Compound, Space group, System, Functional, Result
Al2HfO5 (aluminum hafnium oxide), No. 63, (011) surface, r2SCAN, specific surface energy 1.07 J m-2
GeC2O6, No. 205, -, r2SCAN, modulus of elasticity in shear 35.2 GPa; Young's modulus of elasticity 95 GPa
Ba2GdWO6 (barium gadolinium tungsten oxide), No. 225, -, r2SCAN, K0 150 GPa
La2SnO5 (lanthanum tin oxide), No. 15, -, r2SCAN+rVV10, cell volume per atom 17.2 Å^3/atom
Hg2ZnS3 (mercury zinc sulfide), No. 36, -, Boltzmann equation in r2SCAN, "fractional contribution of intermode tunnelling to κph at T = 300 K from the phonon Boltzmann equation in r2SCAN 15.02 %; max-to-min anisotropy ratio of the phonon thermal conductivity at 300 K from r²SCAN BTE calculations 1.50; r2SCAN BTE phonon thermal conductivity κph in the direction of poorest heat conduction at 300 K 0.66 W/(m·K); mean fractional phonon linewidth at T = 300 K from r²SCAN Boltzmann transport calculations 4.75 %; κl,avg at T = 300 K (r²SCAN) 0.783 W/(m·K)"
Mo2YSbO9, No. 15, -, r2SCAN+rVV10, interband spacing to the next-higher band at the electron band edge 0.24 eV; closest approach in energy of the top valence band to the next lower band around the VBM 0.00 eV; lowest hole effective mass in any crystal direction 8.04 m0; largest principal effective mass of holes 35.32 m0; magnitude of the exchange splitting of the valence band edge 0.00 eV; energy separation to the next band at the valence band maximum 0.05 eV
HgZnSi2As4, I-4, "temperature: 300, mass of: Hg, mass: 112.4", "Boltzmann equation in r2SCAN+rVV10, with Hg's mass set to 112.4", "relative coherence contribution to the lattice thermal conductivity at 300 K (BTE, r2SCAN, one element's mass changed) 1.63 %; four-phonon contribution to the total scattering rate of heat-carrying phonons at 300 K with one element's mass modified (BTE, r2SCAN) 19.5 %; mean free path Λ50 at which the normalized cumulative κ_lat reaches 0.5 (r²SCAN BTE, one element's mass modified, T = 300 K) 126.7 nm; BTE-calculated LTC along the a axis at 300 K using r2SCAN with one element assigned a different mass 6.78 W/(m·K); b-direction κph at 300 K from the Peierls–Boltzmann equation at the r²SCAN level, with one element assigned a different atomic mass 6.78 W/(m·K); phonon thermal conductivity in the c direction at 300 K from the BTE with r2SCAN force constants and one element assigned a different mass 5.25 W/(m·K)"
ilmenite-type LiAsO3, R-3, -, "an optimally tuned hybrid (PBE-based, with a spin-orbit correction)", "theoretical Eg,dir − Eg,fund (OT hybrid functional) 0.22 eV"
ZrMoN (zirconium molybdenum nitride), No. 129, -, r2SCAN, "plasma frequency anisotropy ωp,mid/ωp,max along the principal axes 1; solar absorptivity of a planar surface 48 %; daylight transmittance at a film thickness of 10 nm 32 %; LSPR quality factor −ε′/ε″ (λ = 633 nm) 0.00; 633 nm reflectivity 43 %; reflectance contrast between polarisations at 633 nm 6 points"
pyrite-type MgSe2, -, -, r2SCAN+rVV10, "r2SCAN phonon thermal conductivity in the a direction at 300 K from Boltzmann transport theory 7.39 W/(m·K); component of the lattice thermal conductivity tensor along b at 300 K (DFT-r2SCAN, BTE) 7.39 W/(m·K); lattice thermal conductivity κL in the c direction at 300 K from the phonon BTE with the r2SCAN functional 7.39 W/(m·K); MFP below which phonons contribute 50% of κ_lat at 300 K (r²SCAN, BTE) 42.0 nm; isotopically pure average lattice thermal conductivity at 300 K (r2SCAN, BTE) 7.99 W/(m·K); relative weight of four-phonon processes in the scattering of heat-conducting phonons at 300 K (r2SCAN Boltzmann transport) 10.0 %"
AlScO3 perovskite, -, -, harmonic phonons in HSE06 (as a correction to r2SCAN's), mean phonon wavenumber at the HSE06 level 436.5 1/cm; E_ZPE from HSE06 phonons 81.2 meV per atom; HSE06-calculated lowest vibrational frequency among modes that double the unit cell (negative for an unstable mode) 119 1/cm; phonon ω_max (HSE06) 813 1/cm
MgMo2O4 (magnesium molybdenum oxide), No. 227, -, r2SCAN+U+rVV10, cell volume per atom 12.0 Å^3/atom